First-principles data

HSE06 run on AlCu2Nb (P4/mmm, #123) finished: atomic volume = 13.9 Å^3/atom